Crystal, Symmetry, System, Functional, Remark, Result
ordered Sc0.8Ga0.2N, I4/mmm, "Ti on the Sc site (Ti_Sc) (site 2 of 2), site fraction 1/20", DFT-HSE06, doubtful: it includes the strain energy of another functional's geometry, substitution energy E_sub 0.60 eV
Lu12AsPS8, Amm2, -, PET-OMAD-S (machine-learned potential), -, formation energy from the elements -1.63 eV atom⁻¹
NpSbTe, P4/nmm, "neutral Te vacancy, 24-atom cell", DFT-HSE06, -, net spin magnetisation per cell 32.53 μB; largest on-site spin moment 3.825 μB
A15 Ti3Au, -, "Ag on the Ti site (Ag_Ti), site fraction 1/24", r²SCAN+SOC, -, substitution energy E_sub 1.24 eV
Cr2RhN, P-6m2, "neutral Cr vacancy defect (Vac_Cr), 36-atom supercell, elemental reference states", DFT-r2SCAN, -, E_form 2.08 eV
TiNb3Co7Cu, R3m, "Li on the Cu site (Li_Cu), site fraction 1/4", DFT-r2SCAN, -, cell parameter a 4.739 Å; c-axis lattice parameter 22.93 Å; average distance from the dopant site to its 6 nearest neighbors 2.355 Å; relative change in volume per atom -0.193 %
YbRhIn5, P4/mmm, "neutral interstitial C atom (C_i), supercell size: 28 atoms", DFT-PBEsol, "doubtful: the average over energy may be far from the value at the Fermi level itself, and can even change the other way", DOS within ~0.4 eV of E_F 1.046 states/eV per atom
ScCu4Ga3O8, P2/m, "neutral Cu interstitial (Cu_i), 32-atom supercell, elemental reference states", DFT-r2SCAN, -, E_form 3.61 eV
orthorhombic CuGeO3, Pmma, "sheet, 2 layers", HSE06+D3(BJ), not the ground state, electron affinity 4.71 eV
β-barium hexafluorozirconate, -, "(110) facet, 15.8 Å slab", DFT-r2SCAN, -, VBM depth below vacuum 8.80 eV
Mg2YPd3, P4/mmm, -, DFT-r2SCAN, -, DOS within ~0.4 eV of E_F 0.411 states/eV per atom
Ti5Al2C2N, R-3m, "neutral interstitial O atom (O_i), supercell size: 40 atoms", DFT-PBEsol, -, DOS within ~0.4 eV of E_F 0.371 states/eV per atom
Ca3Bi3As2PSe3, Cm, -, AM05, -, m_e* 5.19 mₑ
SnGe2Te3, Cm, -, DFT-r2SCAN, -, cell parameter a 7.903 Å; unit cell dimension b 4.278 Å; c-axis lattice parameter 21.18 Å
SrRh2As2, P21/c, "(001) facet, 16.7 Å slab", DFT-HSE06, -, calculated E_gap 0.00 eV
Fr2AgAuCl6, I4/mmm, "(100) surface, 7.2 Å film", PET-MAD-S 1.6 (machine-learned potential), -, surface energy σ 0.26 J m⁻²
Ti2PtPd, Cmmm, "neutral interstitial O atom (O_i), 32-atom supercell, elemental reference states", TM, doubtful: it includes the strain energy of another functional's geometry, E_form -3.20 eV
TaRhCo4, F-43m, "Sc on the Ta site (Sc_Ta), site fraction 1/4", DFT-r2SCAN, -, cell parameter a 6.678 Å; average distance from the dopant site to its 16 nearest neighbors 2.829 Å; relative change in volume per atom 0.865 %
NbSe2H, R3m, -, PET-MAD-S 1.6+D3(BJ) (machine-learned potential), -, Voigt–Reuss–Hill shear modulus 29.16 GPa; Young's modulus (Voigt–Reuss–Hill average) 72.03 GPa; Poisson's ratio (Voigt–Reuss–Hill average) 0.235
Hf2ZrN2, R3m, "C on the N site (C_N) (site 1 of 2), site fraction 1/14", MACE-MPA-0 (machine-learned potential), -, substitution energy E_sub 1.42 eV
Mg5Ag4Cu, P4/mmm, "neutral Ag vacancy defect (Vac_Ag) (8-fold site), supercell size: 40 atoms", DFT-r2SCAN, -, DOS within ~0.4 eV of E_F 0.278 states/eV per atom
Sn2STe, Pmc21, -, HISS, -, calculated E_gap 0.68 eV
YCuO3, Pnma, -, PBEsol+DMFT, -, largest lasting magnetic moment of any d shell in the paramagnetic regime 0.000 μB; largest instantaneous d-electron local moment 0.839 μB
CrAuF6, R-3, "Cd on the Cr site (Cd_Cr), site fraction 1/4", DFT-r2SCAN, -, net spin magnetisation per cell 6 μB; largest on-site spin moment 1.879 μB